Simulation summary

[PBEsol] BaPbSeTe [R3m, No. 160]: electron effective mass m* = 0.20 m₀
[SCAN] CaN6 [Fddd]: electron effective mass m* = 0.83 m₀
[r²SCAN+rVV10] Hf2Sn3S4Se6 [P3m1], -0.75% biaxial strain in the (0001) plane: electron effective mass m* = 0.49 m₀
[MS1] RaSnCl6 [R-3, No. 148]: electron effective mass m* = 0.66 m₀
[rVV10] C3H6N10O3 [P1] (remark: doubtful): electron effective mass m* = 6.02 m₀
[AK13] C14H24Si2 [C2/m, No. 12], P = 2 GPa (remark: doubtful): electron effective mass m* = 3.69 m₀
[LDA] Zn2SiO4 [I-42d], -3% uniaxial strain along [001]: electron effective mass m* = 0.34 m₀
[PBEsol+D3(BJ)] Li4Sr4As3P [Pm], at 1 GPa: electron effective mass m* = 0.49 m₀
[GLLB-SC] C2H6N10O2 [P-1, No. 2], P = 3 GPa: electron effective mass m* = 3.15 m₀
[rev-vdW-DF2] C6H14N8NiO2 [P2_1/c, No. 14]: electron effective mass m* = 1.55 m₀
[HLE17] MgCd3SeTe3 [Cm]: electron effective mass m* = 0.16 m₀
[r²SCAN] Cs2MnBr4 [I4/mmm] (remark: not the ground state; doubtful): electron effective mass m* = 1.25 m₀
[PBEsol] Ta3NbO10 [Cm, No. 8], under biaxial strain of +0.8% in the (001) plane (remark: doubtful): electron effective mass m* = 0.42 m₀
[BEEF-vdW] BaSrNb4O12 [P2/m], +2.4% biaxial strain in the (100) plane (remark: doubtful: the result may have an error that comes from the set-up or the analysis): electron effective mass m* = 0.90 m₀
[PBEsol] Ga2Te3 [I41md], on the lattice of Al2Te3: electron effective mass m* = 0.33 m₀; vs expt.: unstrained Ga2Te3 (α, cubic, F-43m): electron mass = 0.39 m_e
[HSE06] Mg2SnS4 [Fd-3m, No. 227]: electron effective mass m* = 0.17 m₀
[r²SCAN+D3(BJ)] C2H8AtN [C2/m, No. 12]: electron effective mass m* = 0.69 m₀
[HSE06] Mg2ZrPbO6 [R3, No. 146]: electron effective mass m* = 0.57 m₀
[PBEsol+D3(BJ)] Al4GaNP4 [Imm2, No. 44], +2% [001] uniaxial strain: electron effective mass m* = 0.19 m₀
[PBEsol] HgCd6S7 [R3m, No. 160]: electron effective mass m* = 0.09 m₀
[HSE06] MgTiN2 [R-3m, No. 166]: electron effective mass m* = 0.43 m₀
[rVV10] C14H10N4O4 [P-1, No. 2], -2.4% strain along [100], no Poisson relaxation: electron effective mass m* = 3.53 m₀
[r²SCAN] In2GaB2N5 [Cm, No. 8]: electron effective mass m* = 0.23 m₀
[PBEsol] Au2CdSiSe4 [Pmn21]: electron effective mass m* = 0.27 m₀